DFT results

At the r2SCAN+rVV10 level, La<sub>Zn</sub> in ZnMgSe<sub>2</sub> [#115] (an ordered alloy) (remark: this charge state isn't settled) shows a shortest La–Se bond length, q = 0 of 2.95 Å and a Δr(La) from the lattice site, q = 0 of 0.03 Å.